DFT results

* Sc2HfGa in P4/mmm, #123, (110) facet, film thickness 9.0 Å: PBEsol work function 3.73 eV